Calculated properties

According to LDA, titanite (CaTiSiO5) [C2/c] has a calculated band gap of 3.03 eV. According to PBE, Ta6CN2 [P312] (+1.6% biaxial strain in the (10-10) plane, other dimensions held) has a density of states within about 0.2 eV of the Fermi level of 0.320 states/eV per atom, an energy relative to the unstrained cell of 13.78 meV/atom and a mean in-plane stress, positive in tension of 9.821 GPa. At the PBEsol level, CdZnMn4O8 [F222] shows a calculated smallest direct gap of 0.870 eV. At the PBE+D3(BJ) level, NbW3Se6Te2 [Pm] (-1.6% uniaxial strain along [010]) (remark: doubtful) shows a density of states within about 0.4 eV of the Fermi level of 0.291 states/eV per atom. At the HSE06 level, Pb3Ti2SnO9 [P4mm] shows a calculated smallest direct gap of 3.399 eV. According to PBE, La4P2S3 [P-6m2] has a formation energy of -1.65 eV/atom. According to PBE, ordered Cs0.5Na0.5TaO3 [P4/mmm] has a formation energy of -2.52 eV/atom. According to PBE+SOC, a nanosheet of SnSb2Te4 (-0.8% biaxial strain in its plane) has an ionization energy of 4.78 eV. According to PBE, BaCu2SnSe4 [Ama2] (-0.8% biaxial strain in the (100) plane) (remark: doubtful) has a strain normal to the (100) plane of 0.568 %. At the LAK level, Na2ZnSiO4 [C2221] (remark: doubtful: it includes the strain energy of another functional's geometry) shows a formation energy of -2.43 eV/atom. At the HSE06@PBE level, NbF5 [I4/m] (on the lattice of BiF5) shows a calculated band gap of 7.10 eV. According to PBE, Mg3Mn20B6 [Fm-3m] has a net magnetic moment of 0.74 μB/atom.